First-principles data

| crystal | symmetry | system | theory | remark | result |
|---|---|---|---|---|---|
| Bi at the Mo Σ3 (111) symmetric tilt GB with [1-10] tilt axis (bcc) | - | one solute atom per 0.69 nm² | RPBE | the same calculation in r2SCAN missed its lab check | energy change on moving the solute from a substitutional site in bulk Mo to the most stable segregation site -1.64 eV |
| α-quartz SiO2 | #154 | S at the O position adjacent to Mg at the Si position (SO–MgSi), charge +1, spin 1/2, about C1 symmetry, nucleus: O with 2 Si at 1.61 to 1.64 Å, 3.01 Å from the atom with the most spin | HSE06 | this charge is never the stable one | p-projected spin magnetization within the atom's PAW sphere 0.009 electrons |
| bare AlN(10-10) | - | reaction Al(CH3)3(g) → Al(CH3)2* + CH3* (dissociative adsorption; Al(CH3)2 goes to the N atom and CH3 to the Al atom) at two top atoms that face each other across a trough (bare Al and bare N), 1.23 nm² cell | ωB97M-V//r2SCAN+rVV10 | r2SCAN+rVV10 missed its lab check on barriers; the saddle may be that of another motion | transition-state energy relative to the adsorbed state 0.39 eV; TS energy vs. separated reactants -2.67 eV; reverse activation energy 0.73 eV |
| IrAl | Pm-3m | Co migration by the vacancy mechanism, on Ir's site, paired with a vacancy of Ir | RPBE on r2SCAN geometries | the same calculation in r2SCAN missed its lab check; may not be converged with the cell's size; an upper bound | Ea for diffusion at constant cv 4.34 eV |
| Mg:Hf0.5Zr0.5O2, monoclinic P21/c, with Mg on 3.12% of cation sites, compensating V_O on 1.56% and uncompensated V_O on 1.56% of O sites | - | stress-free, one quasi-random Zr16Hf15MgO62 cell | r2SCAN+rVV10 | not checked against measurements | orientationally averaged static dielectric constant, clamped cell 18.3; average high-frequency dielectric constant ε∞ 4.84; smallest principal static relative permittivity, strain-clamped 15.1; second-largest principal static permittivity at constant strain 19.1; largest eigenvalue of the static dielectric tensor at fixed strain 20.6 |
| amorphous In-Ga-Zn oxide (In:Ga:Zn = 2:3:1) | - | O atom (bonded to 1 Ga and 3 Zn; 3.30 Å from the defect) at an O vacancy holding one H (charge -1; as H on metal; the missing O was bonded to 1 In, 2 Ga and 1 Zn; nearest metals Zn at 1.6 Å, Ga at 2.0 Å, Ga at 2.1 Å, In at 2.5 Å and Ga at 2.9 Å) | r2SCAN | not checked against measurements; a learned potential made the glass; it may ionize in a larger cell; metals trap two of the electrons, and in HSE06 such forms are almost never as stable as charge +1; without the cell's charged background, about 0.2 eV higher per unit of positive charge; with the core hole its sign may differ | O 1s BE shift (initial state only) vs. mean O BE of the defect-free film 0.21 eV; initial-state contribution to the O 1s binding energy shift, referenced to the same atom with no defect present -0.41 eV |
| a single Ga adatom on bare InP(110) | - | - | transition-state theory on rev-vdW-DF2 with r2SCAN+rVV10's prefactor | the same calculation in r2SCAN+rVV10 missed its lab check on barriers | hopping rate per path in the second easiest direction at 25 °C 150000 s⁻¹; hopping rate per path in the second easiest direction at 100 °C 3.9e+06 s⁻¹; hopping rate per path in the second easiest direction at 250 °C 1.6e+08 s⁻¹; hopping rate per path in the second easiest direction at 400 °C 1.3e+09 s⁻¹ |
| amorphous In-Ga-Zn oxide (In:Ga:Zn = 1:1:4) | - | O atom (bonded to 2 In and 2 Zn; 2.34 Å from the defect) at interstitial H (charge -1; as H on metal; nearest metals In at 1.8 Å, In at 2.1 Å, Zn at 2.2 Å, Zn at 2.4 Å and Zn at 3.2 Å) | HSE06 on r2SCAN geometries | such values missed their lab check; a learned potential made the glass; usually not the lowest form at this charge; the sign means little, as η is near 1 | ¹⁷O C_Q -2.29 MHz |
| clean GaN(10-10) | - | etch step *GaCl + Cl2(g) → *GaCl-Cl + Cl (on 1 N), where Cl is shared with Ga (Cl2 splitting its Cl-Cl bond; once the site has reacted with 1 Cl2), 0.99 nm² cell | rev-vdW-DF2//r2SCAN+rVV10 | not checked against measurements; a barrierless path may exist; a higher saddle may lie on the way; a lower path may exist; other bonds change too; the product is barely a minimum; the product isn't quite the equation's; the saddle covers only a later part of the step; the saddle covers only part of the step | reverse activation energy 0.01 eV |
| MgO | #225 | Ni at the Mg position (NiMg), net spin 2 μB at charge 0 and 1 μB at charge -1 | r2SCAN | - | generalised configuration coordinate offset ΔQ between the 0 and -1 charge states 1.36 amu^½ Å; maximum atomic displacement between charge states 0 and -1 0.14 Å |
| gas-phase ion-pair formation e⁻ + Hf(NMe2)3(SMe) → Hf(NMe2)2(SMe)⁺ + NMe2⁻ + e⁻ | - | - | PBE0-D3(BJ)//ωB97X-D3(BJ) | not checked against measurements | thermochemical threshold Eth(0 K) 9.21 eV |
| IrF(ads) → Ir(ads) + F(ads) on N-covered Ir(111) (3.9 N atoms/nm²) | - | 1.03 nm² cell | harmonic transition-state theory on RPBE//rev-vdW-DF2 | - | log10 kf(200 °C) in s⁻¹ -4.9; log10 kf(300 °C) in s⁻¹ -1.9; log10 kf(400 °C) in s⁻¹ 0.3; base-10 logarithm of the per-site reverse rate constant in s⁻¹ at 300 °C and unit coverages 9.2 |